Calculated properties

Compound	Symmetry	Method	Result
CdGa<sub>4</sub>ON<sub>4</sub>	#160	r2SCAN	cell volume per atom 12 Å³ per atom
Rb<sub>2</sub>Zn<sub>5</sub>Sb<sub>4</sub>(111) surface	#63	r2SCAN	surface energy per unit area 0.3 J/m2
β-MoGe2	I4/mmm	Boltzmann transport at a constant relaxation time (r²SCAN's bands fitted to HSE06's, with spin-orbit coupling)	undoped Seebeck coefficient at 600 K -4 uV/K; electron conductivity effective mass m*<sub>c</sub> (n = 10²⁰ cm⁻³, T = 600 K) 0.39 m_0; constant-relaxation-time thermoelectric power for 10²⁰ electrons/cm³ at 600 K -8 uV/K; conductivity effective mass at a hole concentration of 10²⁰ cm⁻³ and 600 K 0.35 m_0; thermopower at 600 K for hole doping of 10²⁰ cm⁻³ within the constant scattering time approximation -1 uV/K; N<sub>v</sub>*K* for electrons (n = 10²⁰ cm⁻³, T = 600 K) 2.5
Y<sub>15</sub>Bi<sub>4</sub>Mg<sub>5</sub>AsSe<sub>15</sub>(010) surface	#25	r²SCAN+rVV10	surface energy per unit area 0.6 J/m2
Ba<sub>13</sub>GeO<sub>14</sub>	#11	r2SCAN	mass density 5.84 g/cm3; formation energy ΔE<sub>cp</sub> relative to the most competing phases 41 meV/atom; cohesive energy per atom 5.17 eV atom⁻¹
PbBi<sub>12</sub>O<sub>20</sub>(211) surface	#197	r2SCAN	surface energy per unit area 0.5 J/m2
SrCu<sub>2</sub>InSn	#129	r2SCAN	formation energy -0.3 eV atom⁻¹
ordered MgTe<sub>0.8</sub>Se<sub>0.2</sub>	#156	r²SCAN+rVV10	net magnetic moment μ 0.0 μB/atom
Tl3InSb2Te2Se4	C2/m	r2SCAN	K<sub>0</sub> 34 GPa
LiBi<sub>3</sub>S<sub>5</sub>	#12	r²SCAN+rVV10	net magnetic moment μ 0.0 μB/atom
MgAl<sub>2</sub>Te<sub>4</sub>	#121	r²SCAN+rVV10	formation energy -0.7 eV atom⁻¹
Hf4NbOsBi2	I4/mcm	r2SCAN	formation energy -0.3 eV atom⁻¹
CsCuZnTiSe4	P2	HSEsol, of the electrons alone, at long wavelengths	refractive index anisotropy (Δn) 0.354; refraction index 2.081
AgSbTe	#12	r²SCAN, intrinsic part, bands filled at 300 K	r2SCAN spin Hall conductivity with spin polarization parallel to the spin current 110 ħ/e S/cm; intrinsic spin Hall conductivity calculated with r²SCAN 180 ħ/e S/cm
Mg2SbN	P63/mmc	r2SCAN	cell volume per atom 17 Å³ per atom
LiNb<sub>13</sub>O<sub>33</sub>	#12	TASK	calculated direct–fundamental bandgap difference (TASK) 0.42 eV